{"formula": "product complex of the gas-phase ligand exchange Rh(acac)(cod) + AlH(CH3)2 → RhH(cod) + Al(acac)(CH3)2", "case": "singlet; acac: acetylacetonate, cod: 1,5-cyclooctadiene", "xc": "r²SCAN-D4//ωB97X-D3(BJ)", "remark": "not checked against measurements", "enthalpy minus the summed enthalpies of the isolated reactants, all at 298 K [kJ mol⁻¹]": -221.6}
{"formula": "amorphous In-Zn mixed oxide with a molar In-to-Zn ratio of 1:2", "case": "O atom (bonded to 1 In and 3 Zn; 3.58 Å from the defect) at an O vacancy holding one H (charge +1; as H on metal; the missing O was bonded to 1 In and 3 Zn; nearest metals Zn at 1.9 Å, Zn at 2.0 Å, In at 2.3 Å, Zn at 2.6 Å and Zn at 3.4 Å)", "xc": "r²SCAN", "remark": "not checked against measurements; a learned potential made the glass; without the cell's charged background, about 0.2 eV higher per unit of positive charge; with the core hole its sign may differ", "initial-state O 1s core-level shift (CLS) from the mean O binding energy in the defect-free film [eV]": 0.00, "initial-state ΔBE(O 1s) vs. the same atom without the defect [eV]": -0.07}